We ran harmonic transition-state theory on rev-vdW-DF2 on the reaction CH₂C(O)CHCCHC* + O* → CHC(O)CHCCHC* + OH* on the Ru(0001) surface (remark: this method missed its lab check on barriers) and found that its log10(kf/s⁻¹) at 200 °C, per site at unit coverages is -5.9, its log10(kf/s⁻¹) at 300 °C, per site at unit coverages is -2.5, its log10(kf/s⁻¹) at 400 °C, per site at unit coverages is -0.2 and its log10 of the backward rate constant in site⁻¹ s⁻¹ at 300 °C and unit coverages is 5.3.
When the decomposition of surface-bound CH₂CHCO to surface-bound CHCHCO and hydrogen adatom on Rh(111) is calculated with harmonic transition-state theory on rev-vdW-DF2 (remark: this method missed its lab check on barriers), the log10 k_fwd (s⁻¹) at 200 °C is 8.7, the log10 k_fwd (s⁻¹) at 300 °C is 9.5, the log10 k_fwd (s⁻¹) at 400 °C is 10.0 and the log10 of the backward rate constant in site⁻¹ s⁻¹ at 300 °C and unit coverages is 8.1.
When the reaction Ni(iPr-amd)2* → Ni(CH3CH(CH3)NC(CH2)NCH(CH3)CH3)(iPr-amd)* + H* on Ni/Si-terminated NiSi(111) (iPr-amd: N,N'-diisopropylacetamidinate) is calculated with harmonic transition-state theory on RPBE//rev-vdW-DF2, the log10 k_fwd (s⁻¹) at 200 °C is -1.4, the log10 k_fwd (s⁻¹) at 300 °C is 1.0, the log10 k_fwd (s⁻¹) at 400 °C is 2.6, the log10 of the backward rate constant in site⁻¹ s⁻¹ at 300 °C and unit coverages is -6.0 and the log10 of the reactive uptake coefficient per gas-surface collision at T = 300 °C is -20.3.
When the decomposition of surface-bound Mo(PF)F₂ to surface-bound Mo(PF)F and fluorine adatom on Mo(110) is calculated with harmonic transition-state theory on RPBE//rev-vdW-DF2, the log10 k_fwd (s⁻¹) at 200 °C is 7.9, the log10 k_fwd (s⁻¹) at 300 °C is 8.6, the log10 k_fwd (s⁻¹) at 400 °C is 9.1 and the log10 of the backward rate constant in site⁻¹ s⁻¹ at 300 °C and unit coverages is 8.4.
We ran harmonic transition-state theory on RPBE//rev-vdW-DF2 on the loss of the CH₃CH(CH₂)CH₃ ligand from adsorbed Al(CH₃CH(CH₂)CH₃)(Cp) to form surface-bound Al(Cp) and CH₃CH(CH₂)CH₃ species on Al/Ni-terminated NiAl(110) and found that its log10 k_fwd (s⁻¹) at 200 °C is 7.4, its log10 k_fwd (s⁻¹) at 300 °C is 8.2, its log10 k_fwd (s⁻¹) at 400 °C is 8.8 and its log10 of the backward rate constant in site⁻¹ s⁻¹ at 300 °C and unit coverages is 6.4.
We ran harmonic transition-state theory on rev-vdW-DF2 on the reaction CoCp(CO)2* → Co(cyclo[CCHCHCHCH])(CO)2* + H* on Al/Co-terminated CoAl(110) (remark: this method missed its lab check on barriers; the program warned about an electronic state; it probably has a faster way to split) and found that its log10 k_fwd (s⁻¹) at 200 °C is 12.1, its log10 k_fwd (s⁻¹) at 300 °C is 12.2 and its log10 k_fwd (s⁻¹) at 400 °C is 12.3.
We ran harmonic transition-state theory on optB88-vdW//rev-vdW-DF2 on the elementary step *CH₂CHC → *CHCHC + *H on tetragonal-phase MoSi₂(110) with mixed Mo/Si termination (remark: the same calculation in rev-vdW-DF2 missed its lab check on barriers) and found that its log10 k_fwd (s⁻¹) at 200 °C is 2.3, its log10 k_fwd (s⁻¹) at 300 °C is 4.1, its log10 k_fwd (s⁻¹) at 400 °C is 5.4 and its log10 of the backward rate constant in site⁻¹ s⁻¹ at 300 °C and unit coverages is 3.6.
We ran harmonic transition-state theory on optB88-vdW//rev-vdW-DF2 on the reaction CCHCHC* → 2 CHC* on Si-terminated NbSi2(10-12) (remark: the same calculation in rev-vdW-DF2 missed its lab check on barriers) and found that its log10 k_fwd (s⁻¹) at 200 °C is -2.3, its log10 k_fwd (s⁻¹) at 300 °C is 0.5, its log10 k_fwd (s⁻¹) at 400 °C is 2.4 and its log10 of the backward rate constant in site⁻¹ s⁻¹ at 300 °C and unit coverages is -0.5.
When the reaction Co(acac)* → Co* + acac* on Co(0001) (acac: acetylacetonate) is calculated with harmonic transition-state theory on r2SCAN+rVV10//rev-vdW-DF2 (remark: the same calculation in rev-vdW-DF2 missed its lab check on barriers; the saddle has no imaginary mode on a rigid slab), the log10 k_fwd (s⁻¹) at 200 °C is 5.8, the log10 k_fwd (s⁻¹) at 300 °C is 6.9, the log10 k_fwd (s⁻¹) at 400 °C is 7.7 and the log10 of the backward rate constant in site⁻¹ s⁻¹ at 300 °C and unit coverages is 7.4.
When the reaction acac* → CH3C(CH)O* + CH3CO* on Ir(111) (acac: acetylacetonate) is calculated with harmonic transition-state theory on r2SCAN+rVV10//rev-vdW-DF2 (remark: the same calculation in rev-vdW-DF2 missed its lab check on barriers), the log10 k_fwd (s⁻¹) at 200 °C is 9.0, the log10 k_fwd (s⁻¹) at 300 °C is 9.7, the log10 k_fwd (s⁻¹) at 400 °C is 10.2 and the log10 of the backward rate constant in site⁻¹ s⁻¹ at 300 °C and unit coverages is 1.2.
When the reaction Ni(CH3N(CH3)CHCH(CH3)O)(dmap)* → Ni(dmap)* + CH3N(CH3)CHCH(CH3)O* on Si-terminated NiSi2(111) (dmap: 1-dimethylamino-2-propoxide) is calculated with harmonic transition-state theory on rev-vdW-DF2 (remark: this method missed its lab check on barriers; an earlier saddle may be higher), the log10 k_fwd (s⁻¹) at 200 °C is 13.0, the log10 k_fwd (s⁻¹) at 300 °C is 13.1, the log10 k_fwd (s⁻¹) at 400 °C is 13.1 and the log10 of the backward rate constant in site⁻¹ s⁻¹ at 300 °C and unit coverages is 0.4.